When ZrTi2Nb6(100) surface (space group C2/m) (9.6 Å film) is calculated with WC, the density of states within about 0.2 eV of the Fermi energy is 1.390 states/eV per atom.
When Ag2Rh2Pt5 (space group Imm2) is calculated with r²SCAN, the density ρ is 16.83 g/cm^3, the mean distance to the closest neighbouring atom is 2.725 Å, the a-axis lattice constant is 3.963 Å, the lattice parameter b is 8.300 Å, the unit-cell edge length c is 8.381 Å and the mean Rh–neighbor distance (12 nearest neighbors) is 2.777 Å.
We ran PBEsol on FeCo10Ni (space group Pmm2) and found that its calculated band gap Eg is 0.00 eV.
When Pd4Au3(010) surface (space group Immm) (9.9 Å film) is calculated with r²SCAN, the mean distance to the closest neighbouring atom is 2.804 Å, the z_max − z_min of the slab's atomic positions is 7.953 Å and the shortest interatomic distance d_min is 2.784 Å.